DFT results

At the HSE level, GdSI (Pmmn) shows a calculated bandgap of 3.5 eV.